Calculated properties

| formula | symmetry | theory | result |
|---|---|---|---|
| SrPd9Pt3 | C2/m | DFT-r2SCAN | Sr 4d partial density of states at the Fermi level per eV per Sr atom 0.13; Pd 4d partial density of states at the Fermi level per eV per Pd atom 1.12; Pt 5d partial density of states at the Fermi level per eV per Pt atom 1.32 |
| BaNb7O9 | P4/mmm | DFT-r2SCAN | ⟨q_Bader⟩(Ba) 1.61 e; ⟨q_Bader⟩(Nb) 1.46 e; ⟨q_Bader⟩(O) -1.32 e |